Simulation summary

With r²SCAN, we obtain for 4H-SiC (P63mc) doped with manganese to 1.3×10²¹ cm⁻³ (2.78% of the silicon sites) (neutral dopants periodically arranged on quasi-cubic sites (4 C neighbors, symmetry 3m), undoped lattice constants from r2SCAN, SOC omitted) (remark: not checked against measurements; another form is close in energy, and other methods may prefer it) a shift on doping of the fourth-lowest level into which the conduction band edge splits (minority spin) of 0.273 eV, a spectral weight of the fourth-lowest level into which the conduction band edge splits (minority spin) of 16 %, a shift on doping of the fifth-lowest level into which the conduction band edge splits (minority spin) of 0.733 eV and a spectral weight of the fifth-lowest level into which the conduction band edge splits (minority spin) of 10 %.